Calculated properties

[DFT-HSE06] hexagonal lanthana, F–Al defect pair (F_O–Al_La), charge 0, spin 1/2, on the O site with 6 La at a mean 2.73 Å, about C1 symmetry, nucleus: La with 6 O at 2.34 to 2.94 Å and 1 F at 2.72 Å, with the most spin (remark: the cell is far too small for this state; the isotropic part lacks core polarization): principal ¹³⁹La hyperfine coupling of smallest magnitude = 42.5 MHz, principal ¹³⁹La hyperfine coupling of second-largest magnitude = 43.1 MHz, largest-magnitude principal value of the ¹³⁹La hyperfine tensor = 71.4 MHz